Simulation summary

compound & symmetry & system & theory & remark & result & measured \\
\hline
trigonal Ba2NiPt2 & No. 164 & - & DFT (r2SCAN) & - & shear modulus 11 GPa; tensile modulus 29 GPa & - \\
tetragonal ordered MgTe0.8S0.2 & No. 119 & - & hybrid DFT (HSE06) & - & calculated VBM–CBM gap 3.1 eV & - \\
rhombohedral AsLuOZn & No. 166 & - & hybrid DFT (HSE06) & - & calculated lowest direct bandgap 1.17 eV; calculated band gap including spin-orbit coupling 0.98 eV; crystal density 8.12 g/cm^3; decomposition energy (negative if stable) 37 meV/atom & - \\
Cu23O12 & P-1 & (111) surface & DFT (r2SCAN) & - & ΔE_ads(H2O) at the r²SCAN level -0.78 eV; ΔE_ads(NH3) at the r²SCAN level -1.20 eV; H2O adsorption energy minus NH3 adsorption energy with the r2SCAN meta-GGA functional 0.42 eV & - \\
rhombohedral ErS3TlZn & No. 166 & - & r2SCAN+rVV10 & 4f levels left out & calculated VBM–CBM gap 1.6 eV & - \\
Ca12Bi8Sc11NbS16 & P-3m1 & (01-12) surface & DFT (r2SCAN) & - & adsorption energy of intact H2 (r²SCAN) -0.29 eV & - \\
tetragonal Pd2Y3 & No. 127 & (2 0 1) surface & DFT (r2SCAN) & - & electron work function 3.3 eV & - \\
Pr2SeS2 & Pnma & - & the study of doping limits (r2SCAN, against HSE06's band edges) & - & p-type doping limit relative to the valence band maximum -0.10 eV; CBM energy minus n-type Fermi-level pinning energy -1.51 eV & - \\
orthorhombic BLaO3 & No. 62 & - & hybrid DFT (HSE06) & - & calculated VBM–CBM gap 6.7 eV & - \\
Sr5Pt9P7 & P-6 & (12-31) surface, another cut & r2SCAN+rVV10 & - & surface energy per unit area 1.0 J/m2 & - \\
cubic Ca3S4Sn & No. 221 & - & DFT (r2SCAN) & - & shear modulus 38 GPa; tensile modulus 94 GPa & - \\
Sr3NiCu2 & Cmcm & - & DFT (r2SCAN) & - & shear modulus 11 GPa; tensile modulus 28 GPa & - \\
Cu5MnSe4 & Imma & element: Cu, temperature: 600, vacancies: 0 & PET-OMat corrected by r2SCAN, by classical dynamics & - & log Cu tracer diffusivity (or upper bound) in the defect-free crystal at 600 K -6.31 log₁₀ of cm²/s & - \\
ThGe & Fm-3m & - & DFT-PBEsol & - & net spin moment 0.0 Bohr magnetons per atom & - \\
Ba6Sc2Te3O18 & Immm & (321) surface & DFT (r2SCAN) & - & surface energy per unit area 1.1 J/m2 & - \\
monoclinic C6TiV5 & No. 12 & - & DFT (r2SCAN) & 100% if the elements aren't told apart & Wulff area ratio A_{hkl}/A_total for the dominant form 67 % & - \\
triclinic BeCa7F48Nb8 & No. 1 & - & hybrid DFT (HSE06) & - & crystal density 2.67 g/cm^3 & - \\
orthorhombic AsCo2MoScSi & No. 31 & - & r2SCAN+rVV10 & - & formation energy per atom -0.6 eV atom⁻¹ & - \\
monoclinic CsKLi4SSe2 & No. 12 & - & hybrid DFT (HSE06) & - & calculated lowest direct bandgap 3.32 eV; calculated band gap including spin-orbit coupling 3.18 eV; crystal density 3.08 g/cm^3; decomposition energy (negative if stable) 42 meV/atom & - \\
trigonal ordered Ba0.5Sr0.5Mg2N2 & No. 164 & - & DFT (r2SCAN) & - & volume per atom 15 Å³/atom & - \\
BN & P63/mmc & - & DFT (r2SCAN) & - & incompressibility 128 GPa & bulk modulus 36.7 GPa (h-BN) \\
trigonal Hf14Li7N18 & No. 147 & (12-32) surface & DFT (r2SCAN) & - & ΔE_ads(CO) at the r²SCAN level -4.08 eV & - \\
trigonal CuLaSeTe & No. 156 & - & r2SCAN+rVV10 & - & ε_static (point-charge screening) 15.0 & - \\
Ag31Pb2Cu16O4(PO4)15 & P1 & - & r2SCAN, without spin-orbit coupling, over all directions & - & CBM effective mass 5.39 m_e & - \\